Calculated properties

Calculations on Ba2SrAu (space group P63/mmc) with r2SCAN meta-GGA yield a volume of 52.6 Å³/atom.

Calculations on orthorhombic YNi₅GeSi₂ (space group Cmcm) with r2SCAN meta-GGA yield a formation energy of -0.63 eV/atom.

Calculations on monoclinic Mn₃B₁₀ (space group C2/m) with r2SCAN meta-GGA yield a formation energy of -0.23 eV/atom.

With r2SCAN meta-GGA, we obtain for orthorhombic Mn₃Ni₄Cu₂Ga₃ (space group Immm) a largest atomic moment of 3.69 μB, a magnetisation of 1.04 T, a size of the spin polarisation at Fermi level of 11 % and a lead of parallel spins over the best other order of 35 meV per magnetic atom.

Calculations on monoclinic BaTe₂ (space group C2/c) with HSE06 hybrid DFT yield a calculated band gap of 0.99 eV.

Calculations on tetragonal Ag₂BaSiTe₄ (space group I-42m) with HSE06 hybrid DFT yield a magnetic moment of 0.00 μB/atom.

With r2SCAN meta-GGA, we obtain for tetragonal Na₄Al₂Si₄O₁₃ (space group I-42m) a volume of 14.1 Å³/atom.

With r2SCAN meta-GGA, we obtain for rhombohedral PaZrAs₂ (space group R-3m) (spin polarization neglected) a volume of 22.2 Å³/atom.

Calculations on Gd2AlGe6 (space group C2/m) with r2SCAN meta-GGA yield a formation energy of -0.43 eV/atom.

Calculations on orthorhombic BaMn₂O₃ (space group Immm) with DFT (PBE) yield a density of 5.81 g/cm³, an energy above competing phases of 159 meV/atom and a cohesive energy of 4.95 eV/atom.

Calculations on orthorhombic CuFeO(AsO₄) (space group Pnma) with r2SCAN meta-GGA yield a magnetic moment of 0.00 μB/atom.

Calculations on tetragonal Ba₂CoTaO₆ (space group P4/mbm) with r²SCAN+U yield a volume of 13.5 Å³/atom.

With G0W0 from r²SCAN, before the exciton, we obtain for triclinic Ba₃Si₂B₆O₁₆ (space group P-1) a calculated band gap by G0W0, before the exciton of 8.67 eV.

Calculations on YMg5Pt6Sn3 (space group P31m) with DFT (PBE) yield a magnetic moment of 0.00 μB/atom.

With r²SCAN+U, we obtain for triclinic Cs₃Co₄O₈ (space group P1) a density of 4.54 g/cm³ and an energy above competing phases of 55 meV/atom.

With r2SCAN meta-GGA, we obtain for orthorhombic NaSi₂N₃ (space group Cmc2₁) a density of 3.18 g/cm³, an energy above competing phases of -132 meV/atom and a cohesive energy of 5.35 eV/atom.